Simulation summary

With r2SCAN, we obtain for Pd3Bi2Se2 (C2/m, monoclinic) an average Bader volume of Pd of 18.3 Å^3, an average Bader volume of Bi of 25.4 Å^3 and an average Bader volume of Se of 25.1 Å^3.
Calculations on CsKAl2Cl8 (R-3, rhombohedral) with r2SCAN+rVV10 yield an average Bader volume of Cs of 37.5 Å^3, an average Bader volume of K of 22.0 Å^3, an average Bader volume of Al of 4.5 Å^3 and an average Bader volume of Cl of 36.0 Å^3.
With r2SCAN, we obtain for ScHfGe2 (Amm2, orthorhombic) an average Bader volume of Sc of 11.3 Å^3, an average Bader volume of Hf of 15.9 Å^3 and an average Bader volume of Ge of 23.4 Å^3.
With r2SCAN+U, we obtain for SrLaMnTiO6 (P2/c) an average Bader volume of Sr of 15.5 Å^3, an average Bader volume of La of 17.5 Å^3, an average Bader volume of Mn of 7.4 Å^3, an average Bader volume of Ti of 6.7 Å^3 and an average Bader volume of O of 12.2 Å^3.
Calculations on VMn4Ga3 (P4/mmm, tetragonal) with r2SCAN yield an average Bader volume of V of 12.0 Å^3, an average Bader volume of Mn of 13.4 Å^3 and an average Bader volume of Ga of 16.1 Å^3.
Calculations on KNa2PbF8 (P2/m, monoclinic) with r2SCAN yield an average Bader volume of K of 20.2 Å^3, an average Bader volume of Na of 8.5 Å^3, an average Bader volume of Pb of 13.0 Å^3 and an average Bader volume of F of 17.3 Å^3.
Calculations on Ti5Sb (P-62m, hexagonal) with r2SCAN yield an average Bader volume of Ti of 15.7 Å^3 and an average Bader volume of Sb of 27.8 Å^3.
Calculations on TlPu3O9 (P-1) with r2SCAN+U yield an average Bader volume of Tl of 34.6 Å^3, an average Bader volume of Pu of 14.9 Å^3 and an average Bader volume of O of 15.9 Å^3.